formula; symmetry; case; method; D(E) averaged from about 0.2 eV below to about 0.2 eV above EF [states/eV per atom]
RaNiBr6; R-3m; on the lattice of RaPdBr6; DFT (PBEsol); 0.434